First-principles data

Compound, Symmetry, Method, Result
Rh6CaSb4, P-6m2, DFT (r2SCAN), density of states at the Fermi energy 0.49 per eV per atom
PtSrP2, P2/m, DFT (r2SCAN), small-sphere absorption in water over the 400–700 nm range 11 μm²/μm³; small-sphere absorption in water over the 700–1350 nm range 2.3 μm²/μm³